Simulation summary

r2SCAN+U predicts that trigonal Cr1 Gd1 O6 Te1 (space group P-31c) has an ab-plane hole mass of 5.5 mₑ and a hole effective mass along the c axis of 13 mₑ.
r2SCAN+rVV10 gives orthorhombic Ca1 In2 Se4 (space group Cccm) a hole effective mass along b of 0.42 mₑ, a hole effective mass along the c axis of 0.80 mₑ and a mh* along a of 1.3 mₑ.